Simulation summary

HISS predicts that the F_O defect in melt-quenched amorphous InGaZnO4 (quench rate: 3 K/ps) (O site, original bond lengths Zn–O 2.02 Å, In–O 2.07 Å, Zn–O 2.10 Å, In–O 2.12 Å, E_F at the CBM, referenced to ½F2 and ½O2) (remark: a learned potential made the glass; not checked against measurements; one site in one model) has a formation energy at charge +1 of -0.63 eV.

collision-limit rate theory on ωB97M-V//ωB97X-D3(BJ) gives the gas-phase protolysis CuCl + N2H4 → Cu(NH2NH) + HCl (remark: this method missed its lab check on rates; no saddle was found, and the real rate may be far lower; the pair may be trapped as a complex) a base-10 logarithm of an upper limit to the limiting high-pressure rate constant k_∞ in cm³ molecule⁻¹ s⁻¹ at 100 °C of -29.9, a base-10 logarithm of an upper limit to the limiting high-pressure rate constant k_∞ in cm³ molecule⁻¹ s⁻¹ at 200 °C of -25.4, a base-10 logarithm of an upper limit to the limiting high-pressure rate constant k_∞ in cm³ molecule⁻¹ s⁻¹ at 300 °C of -22.5 and a base-10 logarithm of an upper limit to the limiting high-pressure rate constant k_∞ in cm³ molecule⁻¹ s⁻¹ at 400 °C of -20.4.

ωB97M-V//ωB97X-D3(BJ) predicts that the TaCl4⁻ + Br dissociation channel of electron attachment to an isolated TaCl4Br molecule (remark: not checked against measurements; far from the other functionals; a ground state's spin is unsure) has a thermochemical onset at 0 K of 0.82 eV.

r²SCAN-D4/SMD//B3LYP-D4 predicts that the aqueous reaction Si(NH2)3-N(SiH3)2 + HF2⁻ (Si–N scission, SiN_x cluster model) (explicit solvation by 3 further H2O, 1 mol dm⁻³ etchant, by an associative mechanism) (remark: this method missed its lab check) has a G_rel of the reactant complex (RC) at 25 °C, with the infinitely separated reactants set to zero of 13.3 kJ mol⁻¹, an activation free energy from the separated reactants to the first transition state (Si–F bond formation) at 25 °C of 30.1 kJ mol⁻¹, a free energy of the adduct intermediate relative to the isolated reactants at 25 °C of -16.1 kJ mol⁻¹, a free-energy change from the separated reactants to the second transition state (Si–N bond scission accompanied by hydrogen transfer) at 25 °C of 61.4 kJ mol⁻¹ and a ΔG(separated reactants → product complex) at 25 °C of -38.4 kJ mol⁻¹.

HSE06 on r²SCAN geometries predicts that an O atom (bonded to 4 In at 2.10 to 2.29 Å) in a-In-Zn-O (cation ratio In:Zn = 5:1) (non-defective cell, melt-quench realization 1) (remark: such values missed their lab check; a learned potential made the glass) has a ¹⁷O NMR quadrupolar coupling parameter C_Q of -2.16 MHz.

rev-vdW-DF2 on r²SCAN+rVV10 geometries gives one HF molecule in amorphous SiOC (9 at.% C, no H, modeled as Si42C10O64) (remark: not checked against measurements; the glass is a bond-switching model; for the intact gas, which may also react with the glass; in some cells a lower path may be missing, or one of the path's saddles is unconfirmed, so the barrier may be too low) a 5-cell median of the bottleneck energy on the easiest permeation path through the glass, relative to the permeant in vacuum of -0.10 eV and an overall diffusion barrier along the optimal minimum-energy path (MEP) through the glass, referenced to the lowest-energy site (5-cell median) of 0.43 eV.

HSE06 predicts that an O vacancy with added H near the interface of amorphous SiO2 on amorphous InGaZnO4 (2.2 Å into the amorphous InGaZnO4 from interface 1) (remark: one site in one model; a lower structure may be missing; the passivant doesn't stay bonded at the defect; includes a wider rearrangement of the stack; its depth differs with its charge; not checked against measurements) has a passivation energy with respect to molecular H2 for E_F at midgap of amorphous InGaZnO4 (exothermic < 0) of -2.15 eV.

ωB97M-V//r²SCAN+rVV10 gives the etch step (*Ge)2SiF2 + HF(g) + H2O(g) → (*Ge)SiF3 + *GeH + H2O(g) (HF breaking the Si-Ge back bond, with H2O as the proton's relay; once the site has reacted with 1 HF) on Si0.5Ge0.5(100)-(2×1) slab with every dimer atom bonded to a single H (four-coordinate silicon site, initial bond distances 1.60 and 1.60 Å to fluorine, 2.37 and 2.37 Å to germanium, 1.22 nm² cell) (remark: not checked against measurements; one random arrangement of the alloy) a joint adsorption energy of both molecules prior to reaction, with negative values for bound states of -0.81 eV, an overall reaction energy, separated reactants to separated products of -1.15 eV, a reaction energy from the separated reactants to the adsorbed products, before desorption of -1.29 eV and a ΔE_des of the gaseous product of 0.14 eV.